| Compound | Symmetry | Case | Method | Result |
|---|---|---|---|---|
| Ta5Se2 | I4/mmm | - | r2SCAN+rVV10 | exfoliation energy per unit area 34.4 meV/Å^2; exfoliation energy E_exf (dispersion term omitted) 8.06 meV/Å^2 |
| Ba24FeO40Sn7 | C2 | (001) surface plane | r2SCAN | surface energy σ 0.67 J m-2 |